First-principles data

Formula; Symmetry; Case; Functional; Result
monoclinic Al₂Ga₃InN₆; Cm, no. 8; -0.5% biaxial strain in the (001) plane; DFT (PBE); "longest center-to-vertex distance in the In coordination polyhedron 2.152 Å; strain along the (001) plane normal 0.365 %"
orthorhombic In₂Ca₂O₅; Ima2, no. 46; +0.5% biaxial strain in the (001) plane; DFT (PBE); "longest center-to-vertex distance in the In coordination polyhedron 2.286 Å; strain along the (001) plane normal -0.349 %"
monoclinic InCu₂ScO₄; C2/m, no. 12; -0.75% uniaxial strain along [001]; r2SCAN meta-GGA; "longest center-to-vertex distance in the In coordination polyhedron 2.188 Å; mean transverse strain ε_trans 0.180 %"
orthorhombic GaInTeSe; Ima2, no. 46; -; r2SCAN meta-GGA; longest center-to-vertex distance in the In coordination polyhedron 3.599 Å
monoclinic InS; C2/m, no. 12; +2% biaxial strain in the (010) plane; PBE+D3(BJ); "longest center-to-vertex distance in the In coordination polyhedron 2.817 Å; strain along the (010) plane normal -1.230 %"
orthorhombic GaIn₃P₃As; Pmm2, no. 25; -1.2% biaxial strain in the (001) plane; DFT (PBEsol); "longest center-to-vertex distance in the In coordination polyhedron 2.593 Å; strain along the (001) plane normal 1.271 %"
monoclinic In₂GeSiO₇; Cm, no. 8; -1.5% biaxial strain in the (001) plane; DFT (PBEsol); "longest center-to-vertex distance in the In coordination polyhedron 2.258 Å; strain along the (001) plane normal 1.547 %"
In3GaN3As; Amm2; -; DFT (PBEsol); longest center-to-vertex distance in the In coordination polyhedron 2.293 Å
monoclinic GaIn₃PAs₃; Pm, no. 6; +2.4% biaxial strain in the (100) plane; DFT (PBEsol); "longest center-to-vertex distance in the In coordination polyhedron 2.666 Å; strain along the (100) plane normal -2.683 %"
monoclinic InSc₇N₈; C2/m, no. 12; +0.5% biaxial strain in the (010) plane; DFT (PBE); "longest center-to-vertex distance in the In coordination polyhedron 2.351 Å; strain along the (010) plane normal -0.238 %"
Cu2InAlO4; C2/m; -0.5% biaxial strain in the (001) plane; DFT (PBEsol); "longest center-to-vertex distance in the In coordination polyhedron 2.182 Å; strain along the (001) plane normal 0.439 %"
monoclinic In₂Ga₂AsSb₃; Pm, no. 6; -1% biaxial strain in the (100) plane; r2SCAN meta-GGA; "longest center-to-vertex distance in the In coordination polyhedron 2.834 Å; strain along the (100) plane normal 0.529 %"
InSbTe3; Cm; at 1 GPa; DFT (PBEsol); "longest center-to-vertex distance in the In coordination polyhedron 2.852 Å; volume change -5.478 %"
monoclinic GaIn₂AlN₂As₂; P2, no. 3; -0.8% uniaxial strain along [010]; DFT (PBE); "longest center-to-vertex distance in the In coordination polyhedron 2.558 Å; mean transverse strain ε_trans 0.308 %"
InGa2AlSb4; Cm; at 1.5 GPa; DFT (PBEsol); "longest center-to-vertex distance in the In coordination polyhedron 2.781 Å; volume change -2.852 %"
monoclinic Ga₄In₄SSe₇; Pm, no. 6; +1.2% uniaxial strain along [010]; r2SCAN+D3(BJ); "longest center-to-vertex distance in the In coordination polyhedron 2.617 Å; mean transverse strain ε_trans -0.293 %"
monoclinic Al₂Ga₃InP₆; Pm, no. 6; +1.5% uniaxial strain along [010]; DFT (PBE); "longest center-to-vertex distance in the In coordination polyhedron 2.559 Å; mean transverse strain ε_trans -0.351 %"
monoclinic GaAlIn₂As₄; Pm, no. 6; +1.5% biaxial strain in the (010) plane; DFT (PBE); "longest center-to-vertex distance in the In coordination polyhedron 2.698 Å; strain along the (010) plane normal -0.919 %"
orthorhombic AlIn₃Sc₂N₆; Amm2, no. 38; +1.5% uniaxial strain along [010]; DFT (PBEsol); "longest center-to-vertex distance in the In coordination polyhedron 2.445 Å; mean transverse strain ε_trans -0.418 %"
orthorhombic InSbSeTe₂; Imm2, no. 44; +1.2% biaxial strain in the (001) plane; DFT (PBEsol); "longest center-to-vertex distance in the In coordination polyhedron 3.171 Å; strain along the (001) plane normal -1.062 %"
monoclinic GaInSc₂S₆; Cm, no. 8; +2% biaxial strain in the (001) plane; DFT (PBEsol); "longest center-to-vertex distance in the In coordination polyhedron 2.811 Å; strain along the (001) plane normal -1.598 %"
orthorhombic AuInO; Cmme, no. 67; -; r2SCAN meta-GGA; longest center-to-vertex distance in the In coordination polyhedron 2.349 Å
orthorhombic InSc₂YN₄; Pmm2, no. 25; +2.4% biaxial strain in the (001) plane; DFT (PBE); "longest center-to-vertex distance in the In coordination polyhedron 2.439 Å; strain along the (001) plane normal -1.169 %"
orthorhombic AlInPSb; Pmm2, no. 25; at 2 GPa; DFT (PBEsol); "longest center-to-vertex distance in the In coordination polyhedron 3.222 Å; volume change -2.776 %"
monoclinic In₅AlAs₆; Cm, no. 8; -1% uniaxial strain along [010]; DFT (PBEsol); "longest center-to-vertex distance in the In coordination polyhedron 2.642 Å; mean transverse strain ε_trans 0.303 %"
In3Se2S; Cm; +1% biaxial strain in the (100) plane; PBE+D3(BJ); "longest center-to-vertex distance in the In coordination polyhedron 2.805 Å; strain along the (100) plane normal -0.593 %"
InGa3O6; Cm; -2% uniaxial strain along [001]; DFT (PBE); "longest center-to-vertex distance in the In coordination polyhedron 2.064 Å; mean transverse strain ε_trans 0.880 %"
monoclinic AlIn₂ScO₆; Cm, no. 8; +0.5% uniaxial strain along [100]; DFT (PBE); "longest center-to-vertex distance in the In coordination polyhedron 2.310 Å; mean transverse strain ε_trans -0.138 %"
monoclinic AlGaIn₂O₆; Cm, no. 8; -2% biaxial strain in the (001) plane; DFT (PBEsol); "longest center-to-vertex distance in the In coordination polyhedron 2.351 Å; strain along the (001) plane normal 1.875 %"
Sc5InN6; Cmmm; -; DFT (PBE); longest center-to-vertex distance in the In coordination polyhedron 2.358 Å
InGaPSb; Pmm2; -1.6% biaxial strain in the (001) plane; DFT (PBE); "longest center-to-vertex distance in the In coordination polyhedron 2.792 Å; strain along the (001) plane normal 1.488 %"
InGa2Al2N5; Cm; +1.6% uniaxial strain along [001]; DFT (PBEsol); "longest center-to-vertex distance in the In coordination polyhedron 2.144 Å; mean transverse strain ε_trans -0.561 %"